Calculated properties

## (0001)-oriented α-Al2O3 with its surface hydroxylated to 15.3 bridging OH per nm², Br atom (in AlBr; bonded to Al) of the adsorbed product of the step O-H* + O-AlBr2* → (O)2AlBr* + HBr (earlier: AlBr3 monomer binds at O-H and loses Br as HBr), coverage 0.73 per nm²
r2SCAN on r2SCAN+rVV10 geometries results
remark: the product may have lower forms
Bader charge of Br (ground state): -0.82 e
Bader charge of Br (with the core hole, counting its charge): 0.04 e
adsorbate's gain of Bader electrons with the core hole (which overstates the charge transfer): 0.13

## reaction Mo(PhEt)2* → Mo(PhEt)* + PhEt* on Mo(321) precovered with 9.0 NH per nm², 1.67 nm² cell, PhEt: ethylbenzene
optB88-vdW//rev-vdW-DF2 results
remark: the same calculation in rev-vdW-DF2 missed its lab check on clean surfaces' barriers; the saddle has no imaginary mode on a rigid slab; the layer rearranges into a higher form than its reference, and a lower one may exist; the search may have missed a lower arrangement of the layer; getting through the layer probably has a higher barrier
activation barrier from the adsorbed reactant: 0.35 eV
energy of the transition state relative to the gas-phase reactant: -0.55 eV

## SiO2(101) (α-cristobalite, 4.9 single silanols/nm²), reaction O-SiH2(NHtBu)* + N2O → O-SiH(NHtBu)(OH)* + N2 (oxidant's insertion; following O-H* + SiH2(NHtBu)2 → O-SiH2(NHtBu)* + tBuNH2; the grafted Si is bonded to one O of the surface), 1.63 nm² cell
transition-state theory on HSE06-D3(BJ)//r2SCAN+rVV10 results
remark: not checked against measurements; a lower path may exist
log10 of the rate constant of crossing the barrier in s⁻¹ (from the adsorbed state, 300 °C): -5.5
log10 of the rate constant of crossing the barrier in s⁻¹ (from the adsorbed state, 400 °C): -2.7

## amorphous 2:3:1 indium-gallium-zinc oxide, O atom (of a hydroxyl; neighbours Ga at 1.85 Å (which has 4 O), Zn at 2.11 Å (5 O); H at 0.980 Å; 0.98 Å from the defect) at interstitial H (charge -1; as a hydroxyl; nearest metals Ga at 2.3 Å, Zn at 2.5 Å, Zn at 2.8 Å, Ga at 2.9 Å and In at 2.9 Å)
LAK on r2SCAN geometries results
remark: such values missed their lab check; a learned potential made the glass; it may ionize in a larger cell; metals trap two of the electrons, and in HSE06 such forms are almost never as stable as charge +1; the sign means little, as η is near 1
quadrupole coupling C_Q of ¹⁷O: -6.24 MHz
field-gradient asymmetry η: 0.91

## IrO2 [P42/mnm], B trapped at a vacancy of O, B next to 3 O, host Ir displaced off the lattice sites
r2SCAN results
shortest B-O distance: 1.41 Å
distance of B from the nearest ideal Ir site (a vacated one): 0.92 Å
distance of B from the nearest vacated O site: 2.7 Å

## C at the Σ11 (113)[1-10] symmetric tilt grain boundary in fcc Ag, one solute atom per 0.70 nm²
PBEsol results
remark: only its sign in r2SCAN was checked against measurements
Rice-Wang change in the work of separation per solute atom (negative if embrittling) (solute at its most stable site on either fracture surface): -0.01 eV

## m-hafnia, complex formed by a Ta substitutional on Hf and a S substitutional on O, charge -1, spin 1, on the O site with 3 Hf at a mean 2.08 Å, about C1 symmetry, nucleus: O with 3 Hf at 2.12 to 2.24 Å and 1 Ta at 2.16 Å, 2.16 Å from the atom with the most spin
HSE06 results
principal ¹⁷O hyperfine value (smallest in size): 0.84 MHz
principal ¹⁷O hyperfine value (middle in size): 4.65 MHz
principal ¹⁷O hyperfine value (largest in size): -5.23 MHz
core-polarization part of the isotropic ¹⁷O hyperfine coupling: 1.72 MHz

## fluorinated ZnO(10-10) in the wurtzite structure, 11.9×10¹⁴ F/cm², ligand transfer F* + CF3COOH → CF3COO* + HF, which hands CF3COO to a top Zn atom (originally bonded to 4 F and 1 O), 1.34 nm² cell
RPBE//r2SCAN+rVV10 results
remark: r2SCAN+rVV10 missed its lab check on barriers; a lower path may exist; the barrier may be largely the molecule's release from another site; the saddle may be that of another motion; the surface is metastable, as it has a lower form
activation barrier (from the adsorbed state): 0.67 eV
transition-state energy (relative to the separated reactants): 0.72 eV
reverse barrier (from the adsorbed products): 0.58 eV

## amorphous In-Zn mixed oxide with a molar In-to-Zn ratio of 2:1, O atom (bonded to 3 In and 1 Zn; 3.56 Å from the defect) at an O vacancy (charge +2; the missing O was bonded to 1 In and 3 Zn; nearest metals Zn at 1.9 Å, Zn at 2.3 Å, Zn at 2.4 Å, In at 2.5 Å and In at 3.3 Å)
r2SCAN results
remark: not checked against measurements; a learned potential made the glass; without the cell's charged background, about 0.2 eV higher per unit of positive charge; with the core hole its sign may differ
initial-state O 1s binding-energy shift (relative to its element's mean in the defect-free film): 0.06 eV
initial-state O 1s binding-energy shift (relative to the same atom without the defect): -0.09 eV

## gaseous Cu(thd), name: (2,2,6,6-tetramethyl-3,5-heptanedionato)copper
G0W0@ωB97X-D3(BJ)//ωB97X-D3(BJ) results
remark: not checked against measurements
binding energy of occupied level 13 (counted from the highest, with levels of like energy grouped): 13.0 eV
binding energy of occupied level 14 (counted from the highest, with levels of like energy grouped): 13.5 eV
binding energy of occupied level 15 (counted from the highest, with levels of like energy grouped): 13.6 eV
binding energy of occupied level 16 (counted from the highest, with levels of like energy grouped): 14.1 eV
binding energy of occupied level 17 (counted from the highest, with levels of like energy grouped): 14.7 eV
binding energy of occupied level 18 (counted from the highest, with levels of like energy grouped): 15.0 eV

## pristine Ir(111), ordered monolayer of the phosphonic acid C6H2F5O3P (R-PO(OH)2 → RPO3H* + ½ H2, R = pentafluorophenyl), 2.62 molecules per nm², 1 per cell
rev-vdW-DF2 results
remark: this kind of calculation missed its lab check; such tilts were far too large
tilt of the tails from the surface normal: 19 degrees

## amorphous In-Ga mixed oxide with a molar In-to-Ga ratio of 2:1, O atom (bonded to 2 In and 1 Ga; 3.46 Å from the defect) at an O vacancy holding one H (charge -1; as H on metal; the missing O was bonded to 1 In and 2 Ga; nearest metals In at 1.5 Å, Ga at 2.1 Å, Ga at 2.1 Å, In at 3.2 Å and Ga at 3.4 Å)
r2SCAN results
remark: such values missed their lab check; a learned potential made the glass; the structure isn't a minimum in HSE06; it may ionize in a larger cell; metals trap two of the electrons, and in HSE06 such forms are almost never as stable as charge +1
quadrupole coupling C_Q of ¹⁷O: 4.57 MHz
field-gradient asymmetry η: 0.10

## β-silicon nitride, complex formed by a C substitutional on Si and a C substitutional on Si, net spin 0 μB at charge -2 and 1 μB at charge -3, in a metastable form at charge -2
DD-r2SCAN results
remark: it has rearranged away from the named sites; one charge is never the lowest (negative U); one vibration describes it poorly; such values missed their lab check
Huang Rhys factor (charge -2, from the geometry of charge -3): 21
effective phonon energy (charge -2, along the -2/-3 configuration coordinate): 64 meV
Huang Rhys factor (charge -3, from the geometry of charge -2): 39
effective phonon energy (charge -3, along the -2/-3 configuration coordinate): 60 meV
emission width at 0 K (hole capture at charge -3): 0.43 eV

## near-interface oxygen vacancy in a-ZrO2/a-SiO2, 4.0 Å into the amorphous ZrO2 from interface 2, at a site bonded to 3 Zr
r2SCAN results
remark: one site in one model; shallow levels aren't counted; a nearby site is lower; a lower state of another sort isn't counted; a charge that is stable in HSE06 wasn't tried in r2SCAN; a lower structure may be missing
stable charge with the Fermi level at the VBM of amorphous ZrO2: 2 e
stable charge with the Fermi level at the CBM of amorphous ZrO2: 0.00 e

## tantalum hemicarbide (Ta2C) [No. 164], Sb diffusion by exchange with a vacancy, on Ta's site, paired with a vacancy of Ta, rich limits set by the pure elements or spontaneous vacancies, ignoring other compounds
optB86b-vdW on r2SCAN geometries results
remark: the same calculation in r2SCAN missed its lab check; diffusion in real samples may be far faster
activation energy of diffusion with equilibrium vacancies (Ta-rich): 8.43 eV
activation energy of diffusion with equilibrium vacancies (C-rich): 7.43 eV

## amorphous Ga-Zn mixed oxide with a molar Ga-to-Zn ratio of 2:1, Ga atom (with a share of the trapped electrons; neighbours O at 1.86, 1.87 and 2.05 Å; nearest metal Zn at 2.40 Å; 2.12 Å from the defect) at an O vacancy with one H 2.5 Å away (charge -1; as H on metal; the missing O was bonded to 2 Ga and 2 Zn; the metals nearest to the vacant site are Zn at 1.6 Å, Ga at 2.1 Å, Ga at 2.2 Å, Zn at 2.4 Å and Ga at 3.6 Å)
LAK on r2SCAN geometries results
remark: such values missed their lab check; a learned potential made the glass; metals trap two of the electrons
quadrupole coupling C_Q of ⁷¹Ga: 34.5 MHz
field-gradient asymmetry η: 0.55

## hafnium diboride (HfB2) [No. 191], Ca diffusion by exchange with a vacancy, on Hf's site, paired with a vacancy of Hf
r2SCAN results
remark: this method missed its lab check; may not be converged with the cell's size
activation energy of diffusion at a fixed vacancy concentration: 6.66 eV

## free-standing (0001) La2O3 slab (hexagonal, P-3m1) comprising 4 cation layers, indexed on a 3.9 × 3.9 × 6.1 Å cell, 2×2 cell, with 3 NH3 taken up on each face per 53 Å² cell
one-shot HSE06 on r2SCAN+rVV10 orbitals and geometries results
remark: not checked against measurements; sensitive to the arrangement of H; the k-mesh can miss a band edge
ionisation energy (mean of both faces): 4.71 eV

## gallium(III) phosphide (GaP), complex formed by a P vacancy defect and a Zn substitutional on Ga, in its lowest form at each charge
r2SCAN results
remark: not checked against measurements
transition level above valence band (+2/0): 0.16 eV
pressure coefficient of the transition level's height above the valence band (+2/0): -80 meV/GPa
pressure coefficient of the transition level's depth below the conduction band (+2/0): 61 meV/GPa

## clean Si(001)-2×1, band of the wag of GeH2 bonded to C and Si (mixed with the rock of CH3 bonded to Ge; one mode per cell) at the reacting site after the step GeH3CH3(g) → GeH2CH3* + H* (at the two atoms of one dimer (bare Si and bare Si)), 2.4 nm² cell
rev-vdW-DF2 results
remark: not checked against measurements; the product may have lower forms
infrared intensity (per cell, field normal to the surface): 21 km/mol

## GaAlSb2 [No. 115], Cu substitutional on Al, an ordered alloy
HSE06 results
remark: this method missed its lab check
highest stable charge: 0.00 e
lowest stable charge: -2 e

## the aqueous equilibrium [Cu(C5H7O2)(H2O)] + C5H7O2⁻ ⇌ [Cu(C5H7O2)2]⁻ + H2O, ligand, in any protonation state: acetylacetonate
ωB97M-V/SMD//B3LYP-D4 with 12 explicit outer waters results
remark: this method missed its lab check; the method's mean absolute error on like measurements is 2.5 log units
log10 of the binding constant at 25 °C: 4.0
standard Gibbs energy of reaction at 25 °C: -23.0 kJ/mol

## rutile TiO2 [P42/mnm], Hg on Ti's site, net spin 1 μB at charge -1 and 0 μB at charge -2
DD-r2SCAN results
remark: one charge is never the lowest (negative U); depends on the cell's size; the host also self-traps holes; such barriers missed their lab check, and real ones can be far lower
classical capture barrier from the configuration-coordinate curves (hole capture at charge -2): 0.00 eV
Marcus capture barrier (hole capture at charge -2): 0.00 eV

## amorphous 1:1:2 indium-gallium-zinc oxide, O atom (bonded to 4 Zn; 3.08 Å from the defect) at interstitial H (charge +1; as a hydroxyl; nearest metals Zn at 2.4 Å, In at 2.6 Å, In at 2.7 Å, Zn at 2.9 Å and Zn at 3.0 Å)
r2SCAN results
remark: such values missed their lab check; a learned potential made the glass
quadrupole coupling C_Q of ¹⁷O: 2.49 MHz
field-gradient asymmetry η: 0.77

## hafnium orthosilicate (HfSiO4) [No. 141], complex formed by a F substitutional on O and a B substitutional on Si, charge -1, spin 1/2, about Cs symmetry, nucleus: O with 1 Si at 1.65 Å and 2 Hf at 2.10 to 2.11 Å, 2.66 Å from the atom with the most spin
HSE06 results
remark: this charge is never the stable one
net p spin on the atom (in its PAW sphere): 0.030 electrons

## gaseous SiMe3(CH2Ph), name: (benzyl)trimethylsilane
binary-encounter-Bethe (BEB) theory on G0W0 levels//ωB97X-D3(BJ) results
remark: not checked against measurements
total electron-impact ionization cross section at 70 eV: 30.5 Å²
total electron-impact ionization cross section at 100 eV: 29.2 Å²
total electron-impact ionization cross section at 200 eV: 22.7 Å²
total electron-impact ionization cross section at 500 eV: 13.1 Å²
total electron-impact ionization cross section at 1000 eV: 7.87 Å²

## clean rutile SnO2(110), ordered monolayer of the thiol C11H25NS (R-SH → RS* + H*, R = 11-aminoundecyl, H* on a surface anion), 2.33 molecules per nm², 1 per cell
optB88-vdW on rev-vdW-DF2 geometries results
remark: not checked against measurements; sensitive to the slab's thickness
reaction energy per molecule (from the uncoated surface and the gas, negative if favourable): -3.32 eV

## O vacancy with added S near the amorphous SiO2/amorphous InGaZnO4 interface (model 2), 1.3 Å into the amorphous InGaZnO4 from interface 2
r2SCAN results
remark: one site in one model; a lower structure may be missing; the passivant doesn't stay bonded at the defect; an unsure charge correction; its depth differs with its charge; not checked against measurements
passivation reaction energy (negative if exothermic) exchanging atoms with orthorhombic S8 (Fermi level at mid-gap of amorphous InGaZnO4): -0.44 eV
passivation reaction energy (negative if exothermic) from H2S, releasing H2 (Fermi level at mid-gap of amorphous InGaZnO4): -0.15 eV

## reaction Ru(acac)2(CO)2* → Ru(acac)(CO)2* + acac* on Al/Ru-terminated RuAl(110), acac: acetylacetonate
rev-vdW-DF2 results
remark: this method puts whole depositions too far uphill
reaction energy (each species adsorbed separately): -1.62 eV

## pre-reactive complex for HfI4 + Si(OH)(CH3)(OSiH3)2 → Hf(OSi(CH3)(OSiH3)2)I3 + HI (gas phase), singlet; second reactant: a molecular model of a silanol beside a methyl; surface modeled: a low-k organosilicate
ωB97M-V//ωB97X-D3(BJ) results
remark: not checked against measurements
enthalpy at 298 K relative to the separated reactants: -93.0 kJ/mol

## RhH(PF3)3 + Si2H6 → RhH(SiH3)2(PF3)3 (gas phase, oxidative addition)
ωB97M-V//ωB97X-D3(BJ) results
remark: this method missed its lab check on transition metals' reaction enthalpies
reaction enthalpy at 298 K: -139.2 kJ/mol
Gibbs energy of reaction at 100 °C and 1 bar: -67.6 kJ/mol
Gibbs energy of reaction at 200 °C and 1 bar: -48.1 kJ/mol
Gibbs energy of reaction at 300 °C and 1 bar: -28.8 kJ/mol
Gibbs energy of reaction at 400 °C and 1 bar: -9.6 kJ/mol

## formation of Mo(C6H6)* and C6H6* from Mo(C6H6)2* on (10-11)-oriented hexagonal MoSi2 with a terminating Si layer
rev-vdW-DF2 results
remark: this method missed its lab check; DFT didn't follow the whole path
activation barrier from the adsorbed reactant: 1.00 eV
energy of the transition state relative to the gas-phase reactant: -0.21 eV